Computed values

Compound, Symmetry, Case, Theory, Remark, ΔE_sub [eV]
dihafnium sulfide, "P6_3/mmc, hexagonal", "selenium substituting for sulfur, 1 out of 8", optB88-vdW, doubtful: it includes the strain energy of another functional's geometry, 1.06
ZrPtGe, "F-43m, cubic", "titanium substituting for zirconium, 1 out of 8", DFT-PBE, -, 0.55
GeSi2, "P-3m1, trigonal", "phosphorus substituting for germanium, biaxially strained by +1% in the (0001) plane ({111} in cubic notation), substituted fraction 1/8", DFT-PBEsol, -, 0.33
rock-salt KCl, Fm-3m, "S substituting for Cl, 1 in 16", PET-OMat-S+D3(BJ) (machine-learned potential), -, 3.30
MgZn2S3, "R3m, rhombohedral", "gallium substituting for zinc (site 1 of 2), 1 out of 8", PET-OMat-S+D3(BJ) (machine-learned potential), -, 1.20
AlInN2, P3m1, "O substituting for N (site 2 of 6), 1 in 24", SevenNet-l3i5+D3(BJ) (machine-learned potential), -, -3.58
indium monotelluride, "P6_3/mmc, hexagonal", "phosphorus substituting for tellurium, 1 out of 16", PBE+D3(BJ), doubtful, 0.99
TaPbS2, "P6_3/mmc, hexagonal", "antimony substituting for lead, 1 out of 8", DFT (LDA), doubtful, 0.38
GeSi2N4, "R3m, rhombohedral", "carbon substituting for nitrogen (site 3 of 4), 1 out of 16", DFT-r2SCAN, -, 3.90
HfTiSi4, "F222, orthorhombic", "zirconium substituting for hafnium, 1 out of 6", DFT-r2SCAN, doubtful: it includes the strain energy of another functional's geometry, -0.05
ThOs2Si2, "I4/mmm, tetragonal", "gold substituting for osmium, 1 out of 10", r2SCAN+rVV10, -, 0.75
AsSb3STe2Se3, "Cm, monoclinic", "titanium substituting for antimony (next to 2 S, 2 Se and 1 Te), 1 out of 9", MACE-MPA-0+D3(BJ) (machine-learned potential), -, -1.72
BiSbTe3, "R3m, rhombohedral", "germanium substituting for antimony, 1 out of 7", DFT (LDA), doubtful: it includes the strain energy of another functional's geometry, 0.38
In5Al3P4As4, P1, "Cd substituting for In (site 2 of 5), 1 in 10", DFT-PBE, doubtful: it includes the strain energy of another functional's geometry, 0.79
iridium dioxide, "P4_2/mnm, tetragonal", "phosphorus substituting for oxygen, 1 out of 16", revPBE, -, 2.19
PdAu, "R-3m, rhombohedral", "indium substituting for palladium, 1 out of 16", DFT-PBE, doubtful, -1.24
C, Ia-3, "Sn substituting for C, 1 in 32", DFT-PBEsol, -, 10.15
BaPtSb, "P-6m2, hexagonal", "copper substituting for platinum, 1 out of 8", MACE-MPA-0 (machine-learned potential), -, 0.77
C15 CaAl2, Fd-3m, "Pb substituting for Al, 1 in 16", TPSS, doubtful: it includes the strain energy of another functional's geometry, 0.41
Ta3Nb, Fm-3m, "W substituting for Ta (next to 4 Nb and 4 Ta), 1 in 24", DFT-r2SCAN, -, -0.16
scandium aluminate, "R32, rhombohedral", "gallium substituting for aluminum, 1 out of 8", DFT-PBE, doubtful: it includes the strain energy of another functional's geometry, 2.89
AgCuAl3, "P3m1, trigonal", "lithium substituting for silver, 1 out of 6", WC, doubtful: it includes the strain energy of another functional's geometry, 0.06
Al8Se5S3, "Pm, monoclinic", "germanium substituting for aluminum (site 7 of 8), 1 out of 16", PBE+D3(BJ), -, 1.57
La3YO6, "P3m1, trigonal", "fluorine substituting for oxygen (site 3 of 6), 1 out of 18", WC, doubtful: it includes the strain energy of another functional's geometry, 0.85